Hg2Zn4Se3Te3 (P3m1) was studied in SevenNet-l3i5 (machine-learned potential), where its lowest zone-center optical phonon frequency (negative if imaginary) equals 18.31 1/cm.